We ran harmonic transition-state theory on RPBE//rev-vdW-DF2 on MoOCl4* → MoCl4* + O* on Mo(321) already carrying 16.2 × 10¹⁴ B adatoms/cm² (surface cell area 1.11 nm²) (remark: the search may have missed a lower arrangement of the layer; the barrier may be far too high, as the top wasn't joined to the reactant; no saddle, as the path falls straight to the products; may be too fast, as any rise to the separated fragments isn't counted) and found that its log₁₀ of the surface reaction probability per collision from the gas phase at 300 °C is 0.0.